Q: What does r2SCAN meta-GGA give for cubic double perovskite RuGdBa2O6?
A: The V_zz at the O nucleus is 4.98 ×10²¹ V/m², the electric field gradient asymmetry η at the oxygen nucleus is 0.00, the absolute value of the nuclear quadrupole coupling constant of oxygen is 3.08 MHz and the highest ν_NQR(O) is 0.925 MHz.